Simulation summary

1. tetragonal InAuSc2 in P4/mmm, no. 123: GGA-PBEsol (remark: doubtful) ⟨v_F⟩ 3.179 10⁵ m/s
2. bcc Al: HSEsol (remark: doubtful) ⟨v_F⟩ 18.06 10⁵ m/s
3. tetragonal RuNi in P4/mmm, no. 123, in the unit cell of NiPt: r²SCAN ⟨v_F⟩ 4.292 10⁵ m/s, degree of spin polarisation around E_F 15.16 %
4. rhombohedral GaCoBa2 in R3m, no. 160, in the unit cell of Ba2PtGa: r²SCAN+rVV10 (remark: doubtful) ⟨v_F⟩ 1.835 10⁵ m/s
5. tetragonal AgPdLu2 in P4/mmm, no. 123: BLYP+U (remark: doubtful) ⟨v_F⟩ 5.194 10⁵ m/s
6. tetragonal Sn2CaSb in P4/mmm, no. 123: LAK (remark: doubtful) ⟨v_F⟩ 7.763 10⁵ m/s
7. tetragonal InCuSn2 in P4/mmm, no. 123: r²SCAN+rVV10 (remark: doubtful) ⟨v_F⟩ 10.71 10⁵ m/s
8. tetragonal Al2RhNb in P4/mmm, no. 123: DFT-LDA (remark: doubtful) ⟨v_F⟩ 4.948 10⁵ m/s